Task: estimate the SevenNet-l3i5 (machine-learned potential) result for monoclinic Au4CaSr3As4 (space group C2/m, No. 12) (remark: doubtful: the cell and its end members may not have kept one structure).
Answer: SrAuAs–CaAuAs mixing energy (P63/mmc endmembers as reference) 1.667 meV per atom